## CdHg2In3Sb3Te3 (space group Cm)
r2SCAN meta-GGA results
cell volume per atom: 35.4 Å³ per atom

## Cd3 Hg1 S2 Te2 (space group R3m)
GGA-PBEsol results
cell volume per atom: 29.3 Å³ per atom

## Sn5GeSi3C3 (space group Cm)
HSE06 hybrid DFT results
cell volume per atom: 20.3 Å³ per atom

## Pt1 S1 Se3 Ti1 (space group P3m1)
rVV10 results
cell volume per atom: 21.9 Å³ per atom